Calculated properties

- Ti5Sc3N8 (R-3m, rhombohedral), neutral Ti antisite on the Sc site, 32-atom supercell, referenced to the pure elements: r2SCAN+rVV10 E_form 0.6 eV
- Zr6PtPd (Pm-3), neutral Zr-on-Pt antisite, 32-atom cell, from the pure elements: r2SCAN E_form 3.3 eV